1. CuInS2 (space group P63/mmc), (11-20) surface, 5.9 Å film: DFT-PBE surface energy 0.30 J/m2
2. (1 1 0) CsCl-type ScRh surface, 6.8-Å-thick slab: DFT-r2SCAN mean distance to the nearest neighbour 2.722 Å, distance between the film's outermost nuclei 4.596 Å, shortest distance between two atoms 2.662 Å
3. Ga₂TeSe, atomically thin sheet: DFT-PBEsol mean in-plane Young's modulus of the sheet 63.57 N/m
4. (1 1 0) cubic TaNb₃ surface (space group Fm-3m), 11.7-Å-thick slab: DFT-PBE mean distance to the nearest neighbour 2.798 Å, distance between the film's outermost nuclei 9.186 Å, shortest distance between two atoms 2.772 Å
5. (11-20) hexagonal manganese antimonide surface, 4.1-Å-thick slab: DFT-PBE mean distance to the nearest neighbour 2.647 Å, distance between the film's outermost nuclei 2.760 Å, shortest distance between two atoms 2.647 Å
6. orthorhombic ruthenium diboride, point defect Fe_Ru, 1 out of 8: DFT-r2SCAN lattice constant a 2.857 Å, lattice constant b 4.621 Å, lattice constant c 4.008 Å, mean distance from the doped site to its 8 nearest neighbours 2.126 Å, change in volume per atom -1.796 %
7. trigonal GaAl₂H₉ (space group P-3m1): DFT-PBE density of states within about 0.4 eV of the Fermi level 0.041 states/eV per atom
8. cubic MgZnAl₄O₈ (space group F-43m): r²SCAN+D3(BJ)-ATM formation energy -3.11 eV/atom